NiKC₁₃NF₄ (P1, triclinic) / r2SCAN+rVV10 / elastic shear modulus: 55 GPa / Young's modulus of elasticity: 133 GPa
AgZn₂P₂O₈ (I4cm, tetragonal) / DFT (r2SCAN) / elastic shear modulus: 25 GPa / Young's modulus of elasticity: 68 GPa
magnesium polonide (F-43m, cubic) / r2SCAN+rVV10 / elastic shear modulus: 11 GPa / Young's modulus of elasticity: 30 GPa
Fe₃Bi₄O₁₂ (I-43d, cubic) / r2SCAN+U / elastic shear modulus: 34 GPa / Young's modulus of elasticity: 81 GPa
ZnCuScP₂ (P3m1, trigonal) / DFT (r2SCAN) / elastic shear modulus: 61 GPa / Young's modulus of elasticity: 154 GPa
Ni₄Co₃LiH₂ (P-3m1, trigonal) / DFT (r2SCAN) / elastic shear modulus: 77 GPa / Young's modulus of elasticity: 201 GPa
ZnGaAlAs2S (P3m1) / DFT (r2SCAN) / elastic shear modulus: 42 GPa / Young's modulus of elasticity: 107 GPa
V₂Nb₃O₈ (P-1, triclinic) / DFT (r2SCAN) / elastic shear modulus: 90 GPa / Young's modulus of elasticity: 232 GPa
HgRb₂P (R-3m, rhombohedral) / r2SCAN+rVV10 / elastic shear modulus: 9 GPa / Young's modulus of elasticity: 23 GPa
Al₅B₃C₆ (Cm, monoclinic) / DFT (r2SCAN) / elastic shear modulus: 49 GPa / Young's modulus of elasticity: 129 GPa
Mn₂TiC (P4/nmm, tetragonal) / DFT (r2SCAN) / elastic shear modulus: 115 GPa / Young's modulus of elasticity: 265 GPa
LuY3Cu4Ge4 (P63mc) / r2SCAN+rVV10 / elastic shear modulus: 59 GPa / Young's modulus of elasticity: 146 GPa
Sn₂InV₉ (Cmcm, orthorhombic) / DFT (r2SCAN) / elastic shear modulus: 62 GPa / Young's modulus of elasticity: 160 GPa
PtSc (Cmcm, orthorhombic) / DFT (r2SCAN) / elastic shear modulus: 34.1 GPa / Young's modulus of elasticity: 94 GPa
molybdenum dioxide (P6₃/mmc, hexagonal) / r2SCAN+rVV10 / elastic shear modulus: 62 GPa / Young's modulus of elasticity: 156 GPa
Ca3Co2O5Br2 (Imm2) / r2SCAN+U+rVV10 / elastic shear modulus: 34 GPa / Young's modulus of elasticity: 84 GPa